Calculated properties

adsorbate-free W(110), surface W atom (bonded to 10 W, and to Cl of the adsorbate; level with the adsorbate-free surface's top heavy atom; one of 3 alike) beside the adsorbed product of the step MoO2Cl2 → MoO2Cl* + Cl*, adsorbate coverage of 0.88 per nm² | r²SCAN+rVV10 (remark: the product may have lower forms) | minimum W–W bond length: 2.70 Å | largest bonded W–W distance: 3.17 Å | tungsten–chlorine bond distance to the adsorbate: 2.57 Å